DFT results

r2SCAN gives MgMnCu4Ga2 (space group P4/mmm) a K0 of 113 GPa. r2SCAN predicts that Li2(OH)I (space group Pnma) has a rigidity modulus of 7.5 GPa, a Young's modulus of 19.5 GPa, a Poisson's coefficient ν of 0.31, a density ρ of 2.74 g/cm^3, a modulus of hydrostatic compression of 16.2 GPa and an A^U of 1.3. r2SCAN+rVV10 predicts that C11H12ClNO3 (space group P-1) has a Cl quadrupolar coupling constant CQ (absolute value) of 64.9 MHz and a highest Cl NQR frequency of 32.5 MHz. r2SCAN+U gives BiIn2CrO6 (space group R3) a rigidity modulus of 60.6 GPa, a Young's modulus of 162 GPa, a Poisson's coefficient ν of 0.34, a density ρ of 7.59 g/cm^3, a modulus of hydrostatic compression of 163 GPa and an A^U of 0.22. r2SCAN predicts that BBiPd₄ (space group No. 15) has an elastic stiffness C46 of 2.7 GPa. r2SCAN gives CuGaMgNi (space group No. 216) an average Mg Bader charge of 1.59 e, an average Ni Bader charge of -0.83 e, an average Cu Bader charge of -0.60 e and an average Ga Bader charge of -0.17 e. r2SCAN predicts that AgSiY (space group No. 189) has a nearest-neighbour bond length d(Ag–Si) of 2.69 Å and a nearest-neighbour bond length d(Y–Si) of 2.94 Å. r2SCAN predicts that Hf₂Sb₂Ti₃ (space group No. 12) has a volume per atom of 20 Å³ per atom.